Computed values

the gas-phase dissociation TiCl(OMe)3⁻ → Ti(OMe)3⁻ + Cl was studied in ωB97M-V//ωB97X-D3(BJ) (remark: not checked against measurements), where its E_diss at 0 K equals 5.21 eV. the gas-phase dissociative electron attachment e⁻ + Cu(OH)2 → Cu(OH)⁻ + OH was studied in CCSD(T)//ωB97X-D3(BJ) (remark: not checked against measurements), where its 0 K thermochemical threshold energy equals 1.98 eV. Within rev-vdW-DF2, Al(N(CH3)2)2(iPr-amd) adsorbed on Al/Ni-terminated NiAl(110) (iPr-amd: N,N'-diisopropylacetamidinate) (remark: this method missed its lab check) is found to have an adsorption energy ΔE_ads (exothermic negative) of -1.99 eV and a formation energy ΔEf with respect to solid aluminum and gaseous CH₄, NH₃ and H₂ of 6.78 eV. the reaction Ti(NH)F3* → TiF3* + NH* on N/Ti-terminated TiN(100) was studied in harmonic transition-state theory on RPBE//rev-vdW-DF2, where its log10 k_fwd (s⁻¹) at 200 °C equals -12.6, its log10 k_fwd (s⁻¹) at 300 °C equals -8.0, its log10 k_fwd (s⁻¹) at 400 °C equals -4.7 and its log10 of the reverse rate coefficient in s⁻¹ per surface site at 300 °C, for unit coverages of the reacting species equals 6.1. Within one-shot HSE06 on r²SCAN+rVV10 orbitals and geometries, a free-standing (011) film of 8 cation layers cut from monoclinic (P21/c) ZrO2 (1×2 cell, bare) (remark: not checked against measurements) is found to have a γ_surf (mean of both faces) of 1.5 J m⁻² and a ΔE vs. bulk monoclinic (P21/c) of 439.8 meV per cation. the surface reaction Rh(cyclo[CCHCHCHCH])(CH₂CHCHCH₂)_ads → Rh(CH₂CHCHCH₂)_ads + cyclo[CCHCHCHCH]_ads on Rh(211) was studied in optB88-vdW//rev-vdW-DF2 (remark: this method puts whole depositions too far uphill), where its reaction energy for separately adsorbed reactants and products equals -0.08 eV. Within ωB97M-V/SMD//B3LYP-D4, the aqueous cleavage of the Ti-N bond of Ti(NH2)3-NHTi(NH2)3 (a cluster model of a nitrogen-rich nitride of Ti) by H3PO4 (3 extra explicit H2O, [etchant] = 1 M, incoming ligand coordinates to the metal first) (remark: this method missed its lab check; the change with temperature is unreliable; rough, as its top isn't a saddle; the metal has fewer neighbors than in many solids, so may react far more easily than its film; the metal may hold too few waters; ωB97M-V's barriers on metals are below measured ones; forms with a further bridge, which can be much lower, were left out) is found to have a Δ‡G at 80 °C (greatest increase from the reactants or any preceding local minimum) of 53.4 kJ mol⁻¹, a log10 of the reaction rate per bond in 1/s from the Eyring equation at 80 °C with 1 M etchant of 5.0, a Δ‡G at 160 °C (greatest increase from the reactants or any preceding local minimum) of 54.0 kJ mol⁻¹ and a log10 of the reaction rate per bond in 1/s from the Eyring equation at 160 °C with 1 M etchant of 6.4. Bi2 cluster adsorbed on the bare (100) surface of distorted cubic TaN (lowest-energy structure found, unreacted with the surface) was studied in PBEsol (remark: the same calculation in r2SCAN+rVV10 missed its lab check; a soft, vacancy-free slab, unlike the real crystal), where its Eb/n relative to isolated adatoms (positive = attractive) equals 0.21 eV, its dissociation energy for loss of one atom as an isolated adatom equals 0.42 eV and its energy released per atom on forming the adsorbed cluster from free gas-phase atoms (positive if exothermic) equals 3.17 eV. Within r²SCAN + Boltzmann transport with a constant mean free path, Y₃Ir [Pnma, #62] (r2SCAN-relaxed structure, c < a < b) (remark: this method missed its lab check; a component's sign depends on the scattering that is assumed; the bands' parts of the mean Hall coefficient nearly cancel, so unequal scattering could change even its sign) is found to have a normal Hall coefficient at 295 K (low field along a, negative for n-type conduction) of 5.03 ×10⁻¹⁰ m³/C, an ordinary RH at 295 K (H ∥ b, low-field limit, negative if electron-like) of -1.07 ×10⁻¹⁰ m³/C, a RH (ordinary, B → 0, B ∥ c, T = 295 K, negative if electron-like) of -2.71 ×10⁻¹⁰ m³/C and a 295 K ordinary Hall coeff. (low field, avg. over directions, − for electrons, + for holes) of 0.414 ×10⁻¹⁰ m³/C. the breaking of the Ge-O bond in a cluster model of SiGe oxide, Ge(OH)₃-OSiH₃, on reaction with HBr in the aqueous phase (associative mechanism, 3 additional explicit waters, preformed etchant complex at 1 mol/L) was studied in r²SCAN-D4/SMD//B3LYP-D4 (remark: this method missed its lab check), where its Δ‡G at 25 °C (greatest increase from the reactants or any preceding local minimum) equals 45.8 kJ mol⁻¹ and its per-bond log10 TST rate (rate in s⁻¹) for 1 M preassociated etchant at T = 25 °C equals 4.8. Within PBEsol on r²SCAN geometries, an additional ruthenium atom in the amorphous Ta₃N₅ matrix (q = +3, EF = Eg/2 above the VBM, average of the lowest-energy sites of all cells) (remark: not checked against measurements; a learned potential made the glass; the glass settled further in some cells) is found to have a formation energy with μ_Ru = E(bulk Ru) of -0.36 eV and a solution energy (atomic Ru reference) of -8.13 eV. the gas-phase ion-pair dissociation e⁻ + NH₂OH → HONH⁺ + H⁻ + e⁻ (parent molecule: hydroxylamine) was studied in r²SCAN-D4//ωB97X-D3(BJ) (remark: not checked against measurements), where its 0 K thermochemical threshold energy equals 12.44 eV. Within transition-state theory with Eckart tunneling on PBE0-D3(BJ)//ωB97X-D3(BJ), the gas-phase oxidative addition Ni(PF3)3 + SiH4 → NiH(SiH3)(PF3)3 (remark: the same calculation in ωB97M-V missed its lab check on rates; part of the path wasn't followed, so the barrier may be higher; needs a change of spin, so may be far slower; may be far slower at low pressure; a path in another spin may be far faster) is found to have a decadic logarithm of the infinite-pressure rate coefficient in cm³ s⁻¹ molecule⁻¹ for the triplet route at 100 °C of -35.0, a decadic logarithm of the infinite-pressure rate coefficient in cm³ s⁻¹ molecule⁻¹ for the triplet route at 200 °C of -30.2, a decadic logarithm of the infinite-pressure rate coefficient in cm³ s⁻¹ molecule⁻¹ for the triplet route at 300 °C of -27.1 and a decadic logarithm of the infinite-pressure rate coefficient in cm³ s⁻¹ molecule⁻¹ for the triplet route at 400 °C of -24.8. As substituting for Ti (As_Ti) in tetragonal barium titanium oxide (under the most favourable growth conditions for the dopant, Δμ_As = 0 eV and Δμ_Ti = -5.33 eV relative to the elemental phases) was studied in r²SCAN with HSE06 band edges (remark: the perfect host is probably unstable at 0 K; not checked against measurements), where its ΔEf(q = +1) with the Fermi energy at the VBM equals -0.88 eV, its ΔEf(q = 0) with the Fermi energy at the VBM equals 2.08 eV, its ΔEf(q = -1) with the Fermi energy at the VBM equals 4.18 eV and its midgap formation energy equals 0.78 eV. Within r²SCAN, a Zn atom (bonded to 4 O; 3.83 Å from the defect) at an O vacancy holding one H (charge -1; as H on metal; the missing O was bonded to 2 In and 2 Zn; nearest metals Zn at 1.8 Å, Zn at 1.9 Å, In at 2.1 Å, In at 2.5 Å and Zn at 3.6 Å) in amorphous In-Ga-Zn-O (In:Ga:Zn = 4:2:3) (remark: such values missed their lab check; a learned potential made the glass; it may ionize in a larger cell; metals trap two of the electrons, and in HSE06 such forms are almost never as stable as charge +1) is found to have a ⁶⁷Zn quadrupole coupling constant (C_Q) of 34.4 MHz and an EFG asymmetry parameter η of 0.49. Within DD-PBE0, H_O in low-density a-InGaZnO₄ (4.75 g/cm³) (mean over sites, EF = E_CBM, vs. ½O₂ and ½H₂) (remark: a learned potential made the glass; not checked against measurements) is found to have an energy required to form the defect in charge state +1 of 3.98 eV. Within transition-state theory on rev-vdW-DF2//r²SCAN+rVV10, the reaction OH* + iPrOH → OiPr* + H2O (iPrOH = isopropanol) on methyl-functionalized amorphous SiO₂ (model of SiOCH) with 2.8 Si-CH₃/nm² and 1.4 OH/nm² (surface cell area 1.45 nm², p = 10 Pa) (remark: this method missed its lab check on sticking probabilities; one patch of a glass that a learned potential made; the slab may have a lower form) is found to have an Arrhenius activation energy of the reaction from the adsorbed state at 250 °C of 1.25 eV, a log k (base 10, k in s⁻¹) for the surface reaction from the adsorbed state at 250 °C of -0.5, a log10(k_−1/s⁻¹) for the reverse step at 250 °C of 1.2 and a log10 of the reaction probability per impingement at T = 250 °C of -11.0. the gas-phase dissociative ionization e⁻ + RuHCl → RuH + Cl⁺ + 2 e⁻ was studied in PBE0-D3(BJ)//ωB97X-D3(BJ) (remark: not checked against measurements; a ground state's spin is unsure), where its 0 K thermochemical threshold energy equals 16.46 eV. wurtzite Al0.67Sc0.33N with Ti on 12.5% of the cation sites and compensating vacancies on 4.17% of the cation sites (stress-free, one quasi-random Al24Sc16Ti6N48 cell, single domain) was studied in HSE06 (remark: not checked against measurements), where its elastic constant C11 equals 281 GPa, its elastic constant C12 equals 155 GPa, its elastic constant C13 equals 134 GPa, its elastic constant C33 equals 141 GPa and its elastic constant C44 equals 115 GPa. The Hf vacancy in m-hafnium dioxide (charge state -4, free-carrier scattering neglected, defect concentration 1 × 10²⁰ cm⁻³, directionally averaged) was studied in r²SCAN + T-matrix and Boltzmann transport (remark: this method missed its lab check on dopants that give free carriers; the defect's scattering is probably a little low; the change in the bonds probably reaches beyond the atoms calculated; the host's anharmonic force constants fit less well than usual; a lower structure may have been missed; this charge state may not be the stable one), where its lattice contribution to thermal conductivity at 300 K including boundary scattering with Lb = 20 nm equals 4.05 W/m-K, its lattice contribution to thermal conductivity at 300 K including boundary scattering with Lb = 100 nm equals 5.52 W/m-K and its lattice contribution to thermal conductivity at 300 K including boundary scattering with Lb = 1000 nm equals 7.30 W/m-K. The reaction MgCl2* + TMEDA(g) → MgCl2(TMEDA)* (TMEDA = tetramethylethylenediamine) at a top Mg atom (originally bonded to 5 O) on clean MgO(100) (1.41 nm² slab cell) was studied in HSE06-D3(BJ)//r²SCAN+rVV10 (remark: not checked against measurements; a state may be metastable), where its reaction energy of the ligand's uptake equals -1.06 eV. the gas-phase reaction InCl2(NHEt) → InHCl2 + HN=CHMe was studied in ωB97M-V//PBE0-D3(BJ) (remark: not checked against measurements), where its one-step activation enthalpy at 298 K equals 145.3 kJ mol⁻¹, its Δ‡G (one step, 298 K, 1 bar) equals 149 kJ mol⁻¹, its Δ‡G (one step, 500 K, 1 bar) equals 150 kJ mol⁻¹ and its Δ‡G (one step, 700 K, 1 bar) equals 151 kJ mol⁻¹. Within r²SCAN with semicore states, an O atom (bonded to 1 In and 2 Ga at 1.88 to 2.13 Å) in amorphous In-Ga-Zn-O (In:Ga:Zn = 4:1:1) (defect-free, melt-quenched sample 2) (remark: such values missed their lab check; a learned potential made the glass) is found to have a NQCC C_Q for ¹⁷O of 5.87 MHz. Within r²SCAN+rVV10, wurtzite Al0.75Sc0.25N with Ga on 8.33% of the cation sites ((0001) film at 0% biaxial strain, one quasi-random Al32Sc12Ga4N48 cell, single domain) (remark: not checked against measurements) is found to have an elastic constant C11 of 328 GPa, an elastic constant C12 of 148 GPa, an elastic constant C13 of 128 GPa, an elastic constant C33 of 255 GPa and an elastic constant C44 of 103 GPa. The Ni-B pair (Niᵢ–B_Si) in c-silicon (spin magnetic moments of 1 and 0 μB in charge states 0 and -1, respectively) was studied in HSE06 (remark: such values missed their lab check), where its luminescence band width at 0 K for capture of an electron by the defect with charge 0 equals 0.09 eV and its emission bandwidth at 0 K for hole capture by a center of charge -1 equals 0.14 eV. Within r²SCAN with HSE06 band edges, La substituting for Ca (La_Ca) in fluorite calcium fluoride (under the most favourable growth conditions for the dopant, Δμ_La = 0 eV and Δμ_Ca = -0.7 eV relative to the elemental phases) (remark: not checked against measurements) is found to have a ΔEf(q = +1) with the Fermi energy at the VBM of -6.85 eV and a midgap formation energy of -2.12 eV. Within optB88-vdW//rev-vdW-DF2, the dissociation of adsorbed Al(CH₃)₃ into adsorbed Al(CH₃)₂ and CH₃ on Cl-precovered, Al-terminated θ-CuAl₂(001) (5.5 Cl/nm²) (slab cell with a surface area of 1.46 nm²) (remark: the same calculation in rev-vdW-DF2 missed its lab check on clean surfaces' barriers; the surface itself rearranges; the layer rearranges into a higher form than its reference, and a lower one may exist) is found to have an ETS − EIS, with the adsorbed reactant as initial state of 0.49 eV and an Ea,app (from the gas-phase reactant) of -0.48 eV. perovskite-phase SrTiO₃ with 1 yttrium and 1 tantalum co-substituted for titanium in every 8 formula units (stress-free P1 cell, most stable ordering found, pseudocubic frame with a ≤ b ≤ c) was studied in PBEsol on r²SCAN+rVV10 geometries (remark: not checked against measurements), where its mean Ta Born charge Z* parallel to a equals 7.61 e, its ⟨Z*bb⟩ of Ta equals 7.63 e, its average Born effective charge of Ta along the c axis equals 6.39 e, its mean Y Born charge Z* parallel to a equals 4.82 e, its ⟨Z*bb⟩ of Y equals 4.83 e and its average Born effective charge of Y along the c axis equals 4.57 e. Within rev-vdW-DF2//r²SCAN+rVV10, Al(110) slab, initially bare, with S surface coverage of 13.3 atoms per square nanometre (0.90 nm² slab cell) (remark: a rebuilt layer, which a real surface needn't reach; r2SCAN+rVV10 missed its lab check on level shifts) is found to have a φ of 4.75 eV and a work function change relative to the unmodified surface of 0.49 eV. Within r²SCAN+rVV10, the ligand transfer O* + NbF5 → O-NbF4* + F*, which hands F to a top Ga atom (originally bonded to 3 O) on bare β-Ga2O3(010) (1.37 nm² cell) (remark: not checked against measurements; a higher saddle may lie on the way; a ligand has nearly transferred in the adsorbed state; the saddle may be that of another motion; the surface is metastable, as it has a lower form) is found to have an Ea from the adsorbed state of 0.21 eV. a-In-Zn-O (In:Zn = 5:1) containing an H_i defect (structure 7, 174 atoms per cell) was studied in r²SCAN (remark: a learned potential made the glass; not checked against measurements; the RPA puts such levels lower in energy), where its (+1/-1) transition level below the conduction band minimum (most stable site for each charge state, hydride only for charge -1) equals -1.37 eV. a single cobalt adatom on cobalt (0001) with ruthenium on a quarter of the top-layer lattice sites was studied in RPBE (remark: the same calculation in r2SCAN+rVV10 missed its lab check on metal adatoms; the added element's arrangement is assumed), where its energy change on adsorbing an isolated atom on the surface (negative if bound) equals -3.486 eV.